First-principles data

According to HSE06, Ag on a lattice site (AgC) in cubic diamond (carbon) (charge -2, spin 1/2, about Cs symmetry, nucleus: C with 4 C at 1.52 to 1.55 Å, 2.31 Å from the atom with the most spin) has an isotropic ¹³C hyperfine coupling a of 30.0 MHz, an axial ¹³C hyperfine coupling b (A∥ = a + 2b) of 2.97 MHz, a net spin on the atom (in its Voronoi cell) of 0.025 electrons, a net s spin on the atom (in its PAW sphere) of 0.004 electrons and a net p spin on the atom (in its PAW sphere) of 0.014 electrons.
At the r2SCAN on HSE06 geometries level, Ta at an interstitial site (Ta<sub>i</sub>) in 4H-silicon carbide (4H polytype, charge +2, spin 1/2, about Cs symmetry, nucleus: C with 3 Si at 1.84 to 1.93 Å and 1 Ta at 2.03 Å, 2.03 Å from the atom with the most spin) (remark: in a test radical the isotropic part was over 25% off the all-electron value) shows an isotropic ¹³C hyperfine coupling a of -2.30 MHz and an axial ¹³C hyperfine coupling b (A∥ = a + 2b) of 9.69 MHz.